Rb3TlTh2S6 in C2/m by r²SCAN+rVV10 → calculated least direct gap 2.09 eV, calculated band gap with spin-orbit coupling 1.81 eV
GaPSe₄ in C222₁ by HSE06 → calculated least direct gap 2.41 eV, calculated band gap with spin-orbit coupling 1.88 eV
AgCdScBr₆ in P-31c by HSE06 → calculated least direct gap 3.60 eV, calculated band gap with spin-orbit coupling 3.53 eV
C₁₁H₁₂O₄ in P-1 by HSE06 → calculated least direct gap 4.30 eV, calculated band gap with spin-orbit coupling 4.24 eV
RbK₂MnBr₆ in P2₁/c by r²SCAN+U+rVV10 → calculated least direct gap 0.46 eV
Na₅EuTaP₄ in Cc by HSE06 → calculated least direct gap 1.54 eV
CaBiS₂Cl in C2/m by HSE06 → calculated least direct gap 3.07 eV, calculated band gap with spin-orbit coupling 2.31 eV, calculated least direct gap with spin-orbit coupling 2.45 eV
MgCdIn4S8 in R3m by HSE06 → calculated least direct gap 1.75 eV, calculated band gap with spin-orbit coupling 1.69 eV
KLiTiO₃ in Cmcm by HSE06 → calculated least direct gap 5.29 eV, calculated band gap with spin-orbit coupling 5.17 eV
vanadium dioxide fluoride in Cc by HSE06 → calculated least direct gap 2.95 eV, calculated band gap with spin-orbit coupling 2.92 eV
Rb₅O₂Br in Cmcm by HSE06 → calculated least direct gap 1.67 eV, calculated band gap with spin-orbit coupling 1.67 eV
Na₂CaF₄ in I4₁/amd by HSE06 → calculated least direct gap 8.89 eV, calculated band gap with spin-orbit coupling 8.88 eV